According to rVV10, Bi3SbS4Te2 in Pm has an avg. distance from Bi to its 3 NNs of 2.821 Å and an avg. distance from Sb to its 3 NNs of 2.682 Å.